DFT results

Crystal & Space group & Case & Method & Remark & Surface energy [J m-2] \\
\hline
(112̄0) C2 N1 Ta4 surface & R3̄m & 6.2 Å thick & BEEF-vdW & doubtful: it includes the strain energy of another functional's geometry & 3.21 \\